gas-phase reaction MoCl4(NMe2) → MoCl4 + NMe2 by ωB97M-V//PBE0-D3(BJ) (remark: not checked against measurements; unsure, as CCSD(T) disagrees) => Gibbs energy change on reaction at 700 K and 1 bar 37 kJ/mol
the gas-phase reaction [ZnMe(OEt)]2 → 2 ZnMe(OEt) by ωB97M-V//PBE0-D3(BJ) (remark: not checked against measurements) => Gibbs energy change on reaction at 700 K and 1 bar 27 kJ/mol